According to SevenNet-0 (machine-learned potential), MgBa$_{2}$S$_{2}$BrCl (I4mm) has a ΔH$_{f}$ of -2.0 eV atom⁻¹.